Computed values

TiN (space group Fm-3m), in tension along [221], other stresses relaxed; RPBE (remark: past the first instability in r2SCAN); Cauchy stress at 15% tensile strain 44.1 GPa; Cauchy stress at 17.5% tensile strain 46.9 GPa; Cauchy stress at 20% tensile strain 48.7 GPa; Cauchy stress at 22.5% tensile strain 50.3 GPa; Cauchy stress at 25% tensile strain 51.1 GPa; Cauchy stress at 27.5% tensile strain 51.7 GPa